Simulation summary

a free-standing slab model of the anatase (I41/amd) TiO2 (101) surface containing 4 cation layers (2×1 supercell (39 Å²), on top and bottom faces alike 1 sets each of 3 O replaced by 2 N) was studied in one-shot HSE06 on r2SCAN+rVV10 orbitals and geometries (remark: not checked against measurements; the k-mesh can miss a band edge), where its ionisation energy (mean of both faces) equals 6.83 eV.
a free-standing (001) slab of antipolar orthorhombic (Pbca) Hf0.5Zr0.5O2 with 6 cation layers (10.0 × 5.2 × 5.1 Å cell setting, Hf/Zr ordered in alternate layers, 2 O removed per 53 Å² of each surface and 2 F added per atom removed) was studied in one-shot HSE06 on r2SCAN+rVV10 orbitals and geometries (remark: this method missed its lab check; the k-mesh can miss a band edge), where its ionisation energy (from the bulk band edge, mean of both faces) equals 9.23 eV.
Within one-shot HSE06 on r2SCAN+rVV10 orbitals and geometries, a free-standing (110) film of 6 cation layers cut from rutile (P42/mnm) TiO2 (2×1 cell, bare, doped with 1 Al for Ti and 1 F for O per 38 Å² cell, dopants in the outermost cation layer) (remark: not checked against measurements; the k-mesh can miss a band edge) is found to have an ionisation energy (face near the dopants) of 8.19 eV and an ionisation energy (far face) of 8.27 eV.
a (001)-cut slab of alpha-PbO2-type SnO2 (Pbcn) with 3 cationic layers and vacuum on both sides (clean slab, indexed to a 4.7 × 5.7 × 5.2 Å bulk cell) was studied in one-shot HSE06 on r2SCAN+rVV10 orbitals and geometries (remark: not checked against measurements; the k-mesh can miss a band edge), where its ionisation energy (mean of both faces) equals 8.38 eV, its electron affinity (mean of both faces) equals 6.19 eV and its calculated band gap (counting any surface states) equals 2.19 eV.
a free-standing (100) film of 8 cation layers cut from rock salt (Fm-3m) ZnO (2×2 cell, with 4 H2O taken up on each face per 36 Å² cell) was studied in r2SCAN+rVV10 (remark: not checked against measurements; sensitive to the arrangement of H; the k-mesh can miss a band edge), where its ionisation energy (mean of both faces) equals 5.67 eV, its electron affinity (mean of both faces) equals 3.94 eV and its calculated band gap (counting any surface states) equals 1.74 eV.
a Pca2_1 Hf0.5Zr0.5O2 (010) slab in vacuum (6 cation layers) (polar axis c, Hf and Zr in alternate planes, 2×1 cell, bare, doped with 1 Si for Hf per 53 Å² cell, dopants in the second cation layer) was studied in r2SCAN+rVV10 (remark: not checked against measurements; the k-mesh can miss a band edge), where its ionisation energy (face near the dopants) equals 8.23 eV, its ionisation energy (far face) equals 8.10 eV, its electron affinity (face near the dopants) equals 4.39 eV, its electron affinity (far face) equals 4.25 eV and its calculated band gap (counting any surface states) equals 3.84 eV.
Within r2SCAN+rVV10, a free-standing (010) film of 2 cation layers cut from polar orthorhombic (Pca21) HfO2 (polar axis c, with 2 × (O replaced by 2 F) on each face per 26 Å² cell) (remark: not checked against measurements; it may have no barrier to the lower form; only metastable; the k-mesh can miss a band edge) is found to have an ionisation energy (mean of both faces) of 10.48 eV, an electron affinity (mean of both faces) of 4.35 eV and a calculated band gap (counting any surface states) of 6.14 eV.
a Pca2_1 ZrO2 (100) slab in vacuum (6 cation layers) (c as the polar axis, adsorbate-free 1×2 supercell of area 51 Å² containing 2 Lu_Zr and 1 V_O, dopants in the second cation layer from the surface) was studied in one-shot HSE06 on r2SCAN+rVV10 orbitals and geometries (remark: not checked against measurements; the doped film is only metastable; the k-mesh can miss a band edge; 4f levels left out), where its ionisation energy (face near the dopants) equals 8.01 eV, its ionisation energy (far face) equals 8.35 eV, its electron affinity (face near the dopants) equals 3.01 eV, its electron affinity (far face) equals 3.34 eV and its calculated band gap (counting any surface states) equals 5.00 eV.